According to r2SCAN+rVV10, Hf2N2Se (space group P63/mmc) has an effective mass of electrons of 0.43 m_0.
At the r²SCAN level, AlInCu2O4 (space group C2/m) shows a lowest optical-branch frequency at the BZ center (negative for an imaginary mode) of 104.9 1/cm, a mean κ_lat (T = 300 K) of 19.36 W/m·K and an average lattice thermal conductivity of the isotopically pure crystal at 300 K of 19.54 W/m·K.
At the DFT-LDA level, Au2WS4 (space group I-42m) shows a theoretical minimum vertical band gap of 1.209 eV.
At the GGA-PBEsol level, Na2HgSe2 (space group I4/mmm) (-1.6% biaxial strain in the (001) plane) shows a low-frequency dielectric constant of 7.7.
According to MACE-MPA-0 (machine-learned potential), CoAuTa (space group P63/mmc) has a ΔEf of -0.03 eV/atom.
According to DFT-LDA, MoTiGe2Si2 (space group C2) (remark: doubtful: it includes the strain energy of another functional's geometry) has a ΔEf of -0.44 eV/atom.
At the r2SCAN50 level, Rb2CN2 (space group C2/m) shows a theoretical minimum vertical band gap of 6.859 eV.
According to HSE06+D3(BJ), RbTaOBr4 (space group C2) has a bulk modulus of 21 GPa.
At the GGA-PBEsol level, AlNi6Zr (space group P4/mmm) (+3% biaxial strain in the (110) plane) shows an electronic DOS in a window of about ±0.2 eV centered on the Fermi energy of 0.783 states/eV per atom, an E_strain of 22.31 meV atom⁻¹ and a half-trace of the in-plane stress tensor (compression negative) of 9.709 GPa.
According to PET-OMat-S (machine-learned potential), SnB2Se4 (space group I422) has a volume per atom of 22.1 A^3/atom.
At the r²SCAN level, Na4HClBr2 (space group P2/m) shows an effective mass of electrons of 0.58 m_0.
According to r²SCAN, Fe2CaO3 (space group Immm) has a volume per atom of 11.1 A^3/atom.